Computed values

rev-vdW-DF2 predicts that Ru(cyclo[CCHCHCHCH]) adsorbed on Al-terminated RuAl(100) (remark: this method missed its lab check) has a formation energy (against Ru(s), CH4(g) and H2(g)) of 5.98 eV.